First-principles data

We ran r2SCAN on an O atom (bonded to 4 Zn at 1.97 to 2.09 Å) in amorphous gallium-zinc oxide (1:5 Ga:Zn) (quenched sample no. 1, free of defects) (remark: such values missed their lab check; a learned potential made the glass) and found that its quadrupole coupling C_Q of ¹⁷O is 1.42 MHz and its field-gradient asymmetry η is 0.20.

We ran LAK on r²SCAN geometries on an O atom (of a hydroxyl; neighbours In at 2.24 Å (which has 5 O), In at 2.25 Å (6 O), In at 2.37 Å (6 O); H at 0.993 Å; 0.99 Å from the defect) at interstitial H (charge -1; as a hydroxyl; nearest metals In at 2.6 Å, In at 2.8 Å, In at 2.9 Å, Ga at 3.0 Å and In at 3.1 Å) in non-crystalline In–Ga–Zn oxide with [In]:[Ga]:[Zn] = 2:2:1 (remark: such values missed their lab check; a learned potential made the glass; the structure isn't a minimum in HSE06; metals trap two of the electrons, and in HSE06 such forms are almost never as stable as charge +1; includes a lasting rearrangement of the glass; the sign means little, as η is near 1) and found that its quadrupole coupling C_Q of ¹⁷O is 5.26 MHz and its field-gradient asymmetry η is 0.98.

When an O atom (bonded to 3 In and 1 Ga; to 2 In and 1 Ga without the defect; 3.02 Å from the defect) at interstitial H (charge -1; as a hydroxyl; nearest metals In at 2.8 Å, In at 2.8 Å, In at 2.9 Å, In at 3.0 Å and In at 3.1 Å) in non-crystalline In–Ga–Zn oxide with [In]:[Ga]:[Zn] = 2:1:1 is calculated with LAK on r²SCAN geometries (remark: such values missed their lab check; a learned potential made the glass; it may ionize in a larger cell; metals trap two of the electrons, and in HSE06 such forms are almost never as stable as charge +1; includes a lasting rearrangement of the glass), the quadrupole coupling C_Q of ¹⁷O is -3.60 MHz.

We ran r2SCAN on an O atom (bonded to 2 In and 1 Ga; 2.96 Å from the defect) at an O vacancy (charge +2; the missing O was bonded to 2 In and 1 Zn; nearest metals In at 2.5 Å, Zn at 2.6 Å, In at 2.7 Å, Ga at 3.3 Å and Ga at 3.6 Å) in amorphous InGaZnO4 of low density (4.75 g/cm³) (remark: such values missed their lab check; a learned potential made the glass; the structure isn't a minimum in HSE06; includes a lasting rearrangement of the glass) and found that its quadrupole coupling C_Q of ¹⁷O is 5.07 MHz and its field-gradient asymmetry η is 0.36.

We ran r2SCAN on an O atom (neighbours Zn at 1.92 Å (which has 4 O), Zn at 1.94 Å (4 O), In at 2.01 Å (4 O); 3.12 Å from the defect) at an O vacancy (charge +2; the missing O was bonded to 3 In; nearest metals In at 2.5 Å, In at 2.5 Å, In at 2.5 Å, In at 3.3 Å and Zn at 3.4 Å) in non-crystalline In–Ga–Zn oxide with [In]:[Ga]:[Zn] = 2:1:2 (remark: such values missed their lab check; a learned potential made the glass; includes a lasting rearrangement of the glass) and found that its quadrupole coupling C_Q of ¹⁷O is 6.09 MHz and its field-gradient asymmetry η is 0.60.

We ran HSE06 on r²SCAN geometries on an O atom (bonded to 1 In and 2 Zn; to 1 In and 3 Zn without the defect; 2.86 Å from the defect) at interstitial H (charge -1; as a hydroxyl; nearest metals In at 2.6 Å, In at 2.6 Å, Zn at 2.7 Å, In at 2.7 Å and Zn at 2.7 Å) in amorphous In-Zn oxide (In:Zn = 1:1) (remark: such values missed their lab check; a learned potential made the glass; the structure isn't a minimum in HSE06; it may ionize in a larger cell; metals trap two of the electrons, and in HSE06 such forms are almost never as stable as charge +1; includes a lasting rearrangement of the glass) and found that its quadrupole coupling C_Q of ¹⁷O is 3.83 MHz.

When an O atom (bonded to 3 In; 3.88 Å from the defect) at interstitial H (charge +1; as a hydroxyl; nearest metals In at 2.5 Å, In at 2.6 Å, In at 2.6 Å, In at 2.9 Å and In at 3.1 Å) in non-crystalline In–Ga–Zn oxide with [In]:[Ga]:[Zn] = 10:1:1 is calculated with HSE06 on r²SCAN geometries (remark: such values missed their lab check; a learned potential made the glass), the quadrupole coupling C_Q of ¹⁷O is -4.62 MHz.

We ran r2SCAN on an O atom (bonded to 2 Ga and 1 Zn; 3.07 Å from the defect) at interstitial H (charge -1; as H on metal; nearest metals Zn at 1.7 Å, In at 2.1 Å, Zn at 2.3 Å, Ga at 2.6 Å and In at 3.2 Å) in amorphous In-Ga-Zn oxide (In:Ga:Zn = 1:1:2) (remark: such values missed their lab check; a learned potential made the glass; usually not the lowest form at this charge) and found that its quadrupole coupling C_Q of ¹⁷O is 5.96 MHz and its field-gradient asymmetry η is 0.36.